Calculations on an H atom (neighbours Zn at 1.65 Å (which has 3 O), In at 1.88 Å (5 O); nearest O at 2.44 and 2.66 Å) at an O vacancy holding one H (charge 0; as H on metal; the missing O was bonded to 1 In and 3 Zn; nearest metals Zn at 1.9 Å, Zn at 2.0 Å, In at 2.2 Å, Zn at 2.2 Å and Zn at 3.1 Å) in amorphous In-Ga-Zn oxide (In:Ga:Zn = 5:1:6) with r2SCAN (remark: a learned potential made the glass; it may ionize in a larger cell; this form is never the stable one in HSE06) yield a net s spin on the atom (in its PAW sphere) of 0.007 electrons.
Calculations on a Ga atom (neighbours O at 1.83, 1.87, 1.89 and 1.90 Å; nearest metal Zn at 2.94 Å; 4.63 Å from the defect) at an O vacancy (charge +1; the missing O was bonded to 1 In, 1 Ga and 2 Zn; nearest metals Ga at 1.8 Å, In at 2.1 Å, Zn at 2.3 Å, Zn at 2.5 Å and In at 3.6 Å) in a-InGaZnO4 (cooling rate 270 K/ps) with LAK on r2SCAN geometries (remark: a learned potential made the glass; this form is never the stable one in HSE06) yield a net s spin on the atom (in its PAW sphere) of 0.003 electrons, a net p spin on the atom (in its PAW sphere) of 0.005 electrons and a net d spin on the atom (in its PAW sphere) of 0.001 electrons.
Calculations on an O atom (neighbours In at 2.19 Å (which has 4 O), In at 2.21 Å (5 O), In at 2.26 Å (6 O), In at 2.35 Å (4 O); 2.92 Å from the defect) at an O vacancy (charge +1; the missing O was bonded to 1 In, 1 Ga and 1 Zn; nearest metals In at 1.5 Å, Zn at 2.1 Å, Zn at 2.8 Å, Ga at 3.2 Å and Ga at 3.4 Å) in amorphous In-Ga-Zn-O (In:Ga:Zn = 4:2:3) with r2SCAN (remark: a learned potential made the glass; this form is never the stable one in HSE06) yield a net s spin on the atom (in its PAW sphere) of 0.008 electrons and a net p spin on the atom (in its PAW sphere) of 0.053 electrons.
Calculations on a Ga atom (neighbours O at 1.82, 1.84, 1.89 and 1.90 Å; nearest metal Ga at 2.80 Å; 6.34 Å from the defect) at an O vacancy holding one H (charge 0; as H on metal; the missing O was bonded to 2 Ga and 2 Zn; nearest metals Zn at 1.8 Å, Ga at 1.9 Å, Zn at 2.2 Å, Ga at 2.3 Å and Ga at 3.2 Å) in amorphous Ga-Zn-O with Ga:Zn = 5:1 with r2SCAN (remark: a learned potential made the glass; this form is never the stable one in HSE06) yield a net s spin on the atom (in its PAW sphere) of 0.002 electrons, a net p spin on the atom (in its PAW sphere) of 0.002 electrons and a net d spin on the atom (in its PAW sphere) of 0.001 electrons.
Calculations on an O atom (neighbours Ga at 1.85 Å (which has 4 O), Ga at 1.86 Å (4 O), Ga at 1.99 Å (4 O); 3.24 Å from the defect) at an O vacancy holding two H (charge +1; as one H on metal and a hydroxyl; the missing O was bonded to 3 Ga; nearest metals Ga at 1.9 Å, Ga at 1.9 Å, Ga at 2.5 Å, Ga at 3.3 Å and Ga at 3.5 Å) in amorphous Ga2O3 with r2SCAN (remark: a learned potential made the glass; this form is never the stable one in HSE06) yield a net s spin on the atom (in its PAW sphere) of 0.016 electrons and a net p spin on the atom (in its PAW sphere) of 0.059 electrons.
With r2SCAN, we obtain for an O atom (neighbours Ga at 1.83 Å (which has 4 O), Ga at 1.86 Å (3 O), Zn at 1.99 Å (4 O); 3.2 Å from the defect) at an O vacancy holding one H (charge 0; as H on metal; the missing O was bonded to 3 Ga; nearest metals Ga at 1.8 Å, Ga at 1.8 Å, Ga at 2.0 Å, Ga at 3.5 Å and Zn at 3.5 Å) in amorphous In-Ga-Zn-O (In:Ga:Zn = 1:3:2) (remark: a learned potential made the glass; it may ionize in a larger cell; this form is never the stable one in HSE06) a net s spin on the atom (in its PAW sphere) of 0.008 electrons and a net p spin on the atom (in its PAW sphere) of 0.038 electrons.
With LAK on r2SCAN geometries, we obtain for an O atom (neighbours In at 2.09 Å (which has 5 O), In at 2.17 Å (6 O), In at 2.22 Å (5 O); 3.27 Å from the defect) at an O vacancy (charge +1; the missing O was bonded to 3 In; nearest metals In at 2.3 Å, In at 2.4 Å, In at 2.8 Å, In at 3.0 Å and In at 3.2 Å) in amorphous In-Zn oxide (In:Zn = 5:1) (remark: a learned potential made the glass; it may ionize in a larger cell; this form is never the stable one in HSE06) a net s spin on the atom (in its PAW sphere) of 0.006 electrons and a net p spin on the atom (in its PAW sphere) of 0.054 electrons.
With HSE06 on r2SCAN geometries, we obtain for an O atom (neighbours Ga at 1.87 Å (which has 3 O), Zn at 2.00 Å (4 O), Zn at 2.04 Å (4 O), Zn at 2.36 Å (4 O); 2.7 Å from the defect) at an O vacancy holding one H (charge 0; as H on metal; the missing O was bonded to 1 Ga and 2 Zn; nearest metals Zn at 1.8 Å, Zn at 2.1 Å, Zn at 2.7 Å, Zn at 2.8 Å and Ga at 2.8 Å) in amorphous Ga-Zn oxide (Ga:Zn = 1:5) (remark: a learned potential made the glass; the structure isn't a minimum in HSE06; this form is never the stable one in HSE06) a net s spin on the atom (in its PAW sphere) of 0.010 electrons and a net p spin on the atom (in its PAW sphere) of 0.113 electrons.
With LAK on r2SCAN geometries, we obtain for a Zn atom (neighbours O at 1.86, 1.91 and 1.92 Å; nearest metal Zn at 2.98 Å; 2.32 Å from the defect) at an O vacancy (charge +1; the missing O was bonded to 1 In, 1 Ga and 2 Zn; nearest metals Ga at 1.9 Å, Zn at 2.0 Å, Zn at 2.3 Å, In at 2.8 Å and Ga at 3.5 Å) in amorphous In-Ga-Zn-O (In:Ga:Zn = 1:3:6) (remark: a learned potential made the glass; this form is never the stable one in HSE06) a net s spin on the atom (in its PAW sphere) of -0.003 electrons, a net p spin on the atom (in its PAW sphere) of 0.002 electrons and a net d spin on the atom (in its PAW sphere) of 0.010 electrons.
With LAK on r2SCAN geometries, we obtain for an O atom (neighbours Ga at 1.81 Å (which has 4 O), Zn at 1.89 Å (3 O), Zn at 1.96 Å (4 O); 3.1 Å from the defect) at an O vacancy (charge +1; the missing O was bonded to 2 Ga and 1 Zn; nearest metals Zn at 1.9 Å, Ga at 2.1 Å, Ga at 2.3 Å, Ga at 3.5 Å and Zn at 3.8 Å) in amorphous Ga-Zn-O with Ga:Zn = 2:1 (remark: a learned potential made the glass; this form is never the stable one in HSE06) a net s spin on the atom (in its PAW sphere) of 0.006 electrons and a net p spin on the atom (in its PAW sphere) of 0.053 electrons.
Calculations on an O atom (neighbours Ga at 1.94 Å (which has 3 O), Zn at 1.98 Å (4 O), Ga at 2.08 Å (5 O), In at 2.22 Å (5 O); 2.76 Å from the defect) at an O vacancy (charge +1; the missing O was bonded to 1 Ga and 3 Zn; nearest metals Ga at 1.7 Å, Zn at 1.7 Å, Zn at 2.2 Å, Zn at 2.6 Å and Zn at 2.9 Å) in amorphous In-Ga-Zn-O (In:Ga:Zn = 1:1:4) with HSE06 on r2SCAN geometries (remark: a learned potential made the glass; this form is never the stable one in HSE06) yield a net s spin on the atom (in its PAW sphere) of 0.003 electrons and a net p spin on the atom (in its PAW sphere) of 0.048 electrons.
Calculations on an O atom (neighbours Ga at 1.84 Å (which has 3 O), Zn at 2.00 Å (4 O), In at 2.40 Å (5 O), In at 2.46 Å (6 O); 2.54 Å from the defect) at an O vacancy (charge +1; the missing O was bonded to 1 Ga and 3 Zn; nearest metals Ga at 1.8 Å, Zn at 1.9 Å, Zn at 2.4 Å, Zn at 2.4 Å and Zn at 3.3 Å) in amorphous In-Ga-Zn oxide (In:Ga:Zn = 2:1:3) with LAK on r2SCAN geometries (remark: a learned potential made the glass; it may ionize in a larger cell; this form is never the stable one in HSE06) yield a net s spin on the atom (in its PAW sphere) of 0.004 electrons and a net p spin on the atom (in its PAW sphere) of 0.055 electrons.